HISS predicts that CrWPt10 (space group I4/mmm) has a density of states within about 0.4 eV of the Fermi energy of 0.514 states/eV per atom, a degree of spin polarisation around EF of -28.34 % and a maximum site-projected spin moment of 3.138 μB.